DFT results

Task: estimate the HSE06 on r2SCAN geometries result for a Zn atom (bonded to 4 O; 3.79 Å from the defect) at interstitial H (charge -1; as a hydroxyl; nearest metals Zn at 2.2 Å, Zn at 2.4 Å, Zn at 2.4 Å, In at 2.6 Å and Zn at 2.7 Å) in amorphous In-Zn oxide (In:Zn = 1:3) (remark: such values missed their lab check; a learned potential made the glass; it may ionize in a larger cell; metals trap two of the electrons, and in HSE06 such forms are almost never as stable as charge +1; includes a lasting rearrangement of the glass).
Answer: ⁶⁷Zn quadrupolar coupling constant C_Q 47.1 MHz

Q: What does LDA give for perovskite SrHfO3 with 1 Hf replaced by Ga and 1 O by F in a supercell of 8 formula units (stress-free P1 cell, most stable ordering found, pseudocubic frame with a ≤ b ≤ c) (remark: the same calculation in r2SCAN+rVV10 missed its lab check)?
A: The frequency of the soft mode polarized along a is 200 cm^-1, the frequency of the soft mode polarized along b is 203 cm^-1, the soft-mode frequency along the c axis is 189 cm^-1, the ratio of the soft-mode dielectric strength to the ionic permittivity along a is 0.11, the proportion of the ionic dielectric response along b arising from the soft phonon is 0.10 and the soft-mode fraction of the ionic dielectric constant along c is 0.16.

Q: What does r²SCAN give for AlN in the flat-layer P6_3/mmc-type hexagonal structure (planarity imposed), 33.3% of cation sites occupied by In (epitaxially strained to the (0001) plane of the wurtzite phase at -2% biaxial strain, single Al32In16N48 SQS) (remark: the same calculation in HSE06 missed its lab check)?
A: The computed energy band gap (counting any defect levels) is 2.1 eV.

Q: What does r2SCAN+rVV10 give for a Si atom (bonded to 4 F, and to O of the surface) of intact adsorbed SiF4 on Al2O3(0001) (α phase, clean surface) (coverage = 0.73/nm2) (remark: partly dissociated, with a bond stretched by over 18%; a bond of the surface opens)?
A: The Si-F bond length (min) is 1.57 Å, the Si-F bond length (max) is 1.89 Å, the bond length between adsorbate Si and surface O is 1.66 Å and the Δz above the uppermost heavy atom of the adsorbate-free surface is 1.9 Å.

Q: What does HSE06 on r2SCAN geometries give for a Ga atom (bonded to 4 O; 3.52 Å from the defect) at interstitial H (charge -1; as a hydroxyl; nearest metals Zn at 2.3 Å, Zn at 2.5 Å, In at 2.6 Å, In at 2.6 Å and Ga at 3.0 Å) in melt-quenched amorphous InGaZnO4 (quench rate 3 K/ps) (remark: such values missed their lab check; a learned potential made the glass; it may ionize in a larger cell; metals trap two of the electrons, and in HSE06 such forms are almost never as stable as charge +1; the sign means little, as η is near 1)?
A: The nuclear quadrupole coupling constant C_Q of ⁷¹Ga is -14.4 MHz.

Task: estimate the ωB97M-V//ωB97X-D3(BJ) result for the gas-phase dissociation ZrCl(NMe2)⁻ → ZrCl⁻ + NMe2 (remark: not checked against measurements).
Answer: dissociation energy (T = 0 K) 3.76 eV

Q: What does r2SCAN+rVV10 on rescaled PBEsol geometries give for NiSi2(110) (fluorite structure, unreconstructed, terrace ending in a whole Si-Ni-Si layer, vicinal to (111), second lowest-energy edge termination in PBEsol at midway chemical potentials, whose least coordinated atom is Ni with 4 neighbours, with 1 fewer Si atom per period than the crystal and its terraces would have) (remark: not checked against measurements)?
A: The surface energy (chemical potentials midway between the pure elements' limits) is 2.1 J/m².

Q: What does RPBE give for a single adatom of Al at a step of type A (square microfacet) on Cu(111) (remark: the same calculation in r2SCAN+rVV10 missed its lab check on metal adatoms)?
A: The atomic adsorption energy at the ascending step edge, relative to the free atom (negative if bound) is -3.426 eV.

Task: estimate the rev-vdW-DF2 result for AlCl3 adsorbate on the clean (111) surface of nickel (associative (non-dissociative) adsorption at 1.20 nm⁻²) (remark: the same calculation in r2SCAN+rVV10 missed its lab check; counts from the monomer, though the vapour can be largely dimers; at best metastable, as a reacted form is lower in r2SCAN+rVV10).
Answer: adsorption energy, defined as E(adsorbate/surface) − E(surface) − E(free adsorbate) -1.83 eV

Task: estimate the r2SCAN ΔSCF on r2SCAN+rVV10 geometries result for a surface Mo atom (bonded to 2 O and 10 Mo, and to O of the adsorbate; 1.1 Å below the adsorbate-free surface's top heavy atom) beside reacted HCOOH (split into CHO2 (on Mo) and H (on O)) on p(2×1)-O/Mo(110) (0.5 ML, threefold hollow) (coverage = 0.89/nm2) (remark: other products may be lower).
Answer: BE(Mo 3d5/2) relative to the Fermi edge with single-line experimental calibration 228.33 eV, Mo 3d5/2 CLS relative to the substrate component 0.43 eV, Mo 3d5/2 CLS in the initial-state approximation, relative to the substrate peak 0.52 eV and ΔBE_final(Mo 3d5/2) vs. substrate peak -0.09 eV

Task: estimate the PBEsol on r2SCAN geometries result for the model's 9 Mo atoms bonded to nine Mo and one O in the electrode in a stack of monoclinic HfO2(010) between Mo(110) electrodes (remark: atoms' shifts narrowly missed their lab check; one small model of the interface).
Answer: mean initial-state Mo 3d binding energy shift relative to the electrode-interior average -0.04 eV, lowest Mo 3d binding energy shift without final-state screening, with zero at the mean line in the electrode interior -0.18 eV and maximum initial-state Mo 3d core-level shift relative to the mean line inside the electrode 0.19 eV

Q: What does PBE0-D3(BJ) give for the gas-phase reaction NbI5 + H2O → NbI4(OH) + HI (remark: not checked against measurements; the barrier from the reactants' complex may be much higher)?
A: The single-step enthalpy of the transition state relative to separated reactants at 298 K is 24.1 kJ/mol and the entropy change from separated reactants to the transition state of one step (298 K, 1 bar) is -145 J/(mol K).

Q: What does r2SCAN with semicore states give for an O atom (bonded to 3 Ga at 1.84 to 1.98 Å) (the highest in coupling of 4 such) in amorphous In-Ga oxide (In:Ga = 1:5) (defect-free, quenched sample 1) (remark: such values missed their lab check; a learned potential made the glass)?
A: The oxygen-17 quadrupolar coupling C_Q is 6.27 MHz.

Task: estimate the RPBE result for Mg at the coincidence interface of Mo(001) with TiN(001) (one solute atom per 0.79 nm², matched at 8:9 surface cells, rotated by 45°, TiN strained by -0.7% and -0.7%) (remark: the same calculation in r2SCAN missed its lab check; an idealized interface, with no sites tried inside the TiN).
Answer: solute-induced change in the work of separation per solute atom in the Rice-Wang model, solute on the TiN side after fracture (negative = embrittling) 1.09 eV

Q: What does r²SCAN give for a C–Bi defect pair (C_Si–Bi_Si) in Si (charge state -1) (remark: such values missed their lab check; one k-point can split like atoms by about 0.3 eV; the frozen core may make Si's shifts 10 to 20% too large)?
A: The Si 2p binding energy shift relative to defect-free bulk in the initial-state approximation (single atom 4.4 Å from the defect centre) is -0.39 eV, the initial-state Si 2p BE shift vs. the perfect crystal (avg. of 2 atoms, 4.5 Å from defect center) is -0.41 eV and the initial-state Si 2p BE shift vs. the perfect crystal (avg. of 3 atoms, 5.2 Å from defect center) is -0.29 eV.

Task: estimate the r2SCAN+rVV10 result for Pca2₁ ZrO2 with 6.25% Sr on cation sites, compensated by vacancies on 3.12% of O sites (film orientation (111), biaxial strain 0%, alloy model: one Zr30Sr2O62 SQS, domain state: single, tensor axes: 1 = long axis, 3 = P direction from the fluorite reference) (remark: not checked against measurements).
Answer: piezoelectric modulus e33 -1.58 C/m², piezoelectric modulus e31 -1.22 C/m², piezoelectric modulus e32 -2.11 C/m², piezoelectric modulus e15 -0.29 C/m² and piezoelectric modulus e24 0.57 C/m²